With HSE, we obtain for BaGe2O5 (C2/c) a Ba-site bond length averaged over the 7 nearest neighbours of 2.645 Å. Calculations on BaAsPN4 (Cc, No. 9) with r²SCAN yield a Ba-site bond length averaged over the 7 nearest neighbours of 2.862 Å.